DFT results

BEEF-vdW on rev-vdW-DF2 geometries run on pristine Al(111), ordered monolayer of the alcohol C12H26O (R-OH → RO* + ½ H2, R = dodecyl) (remark: not checked against measurements; a thicker slab binds a little more weakly; a small difference, which magnifies errors) finished: ΔE_rxn per additional molecule for a coverage change from 3.63 to 4.15 nm⁻² (exothermic if negative) = -2.5 eV, ΔE_rxn per additional molecule for a coverage change from 4.15 to 4.84 nm⁻² (exothermic if negative) = 0.3 eV